Simulation summary

tetragonal Ba2ZnGa4Si3 (P-4m2) was studied in GGA-PBEsol, where its density of states within about 0.4 eV of the Fermi level equals 0.287 states/eV per atom.